Simulation summary

| Formula | Symmetry | Case | Method | Remark | Result |
|---|---|---|---|---|---|
| Al3Sc | Pm-3m | randomly placed Sc vacancies, 12.0 per 100 lattice sites, or 48% of the Sc sites | PBEsol | - | DOS at E_F 0.39 states/(eV atom) |
| nickel monoaluminide | Pm-3m | free-standing 3.04 nm thick (110) film, 15 atomic planes, ordered array of 8.6 F adatoms per nm² on the upper surface | r²SCAN | - | DOS at E_F per conductor atom 0.409 states/(eV atom) |
| copper dialuminide | I4/mcm | free-standing 1 nm diameter [100] nanowire, 33 atoms per unit cell, composition Al22Cu11 | r²SCAN | partly reconstructed from the ideal cut | DOS at E_F 0.275 states/(eV atom) |
| iridium | Fm-3m | free-standing 0.67 nm thick (111) film, 3 atomic planes, ordered array of 7.8 O adatoms per nm² on the upper surface | r²SCAN | magnetic here, unlike the bulk, perhaps spuriously; functionals differ widely on its moments | DOS at E_F per conductor atom 1.29 states/(eV atom) |